First-principles data

* Ca4MgSi2N6 (Fddd, #70), Va(N) defect, site 16f at 0.12 0.49 0.12: r2SCAN with HSE06 band edges number of unpaired electrons in the +3 charge state 0.00, number of unpaired electrons in the +2 charge state 1, number of unpaired electrons in the +1 charge state 0.00, number of unpaired electrons in the 0 charge state 1, number of unpaired electrons in the -1 charge state 0.00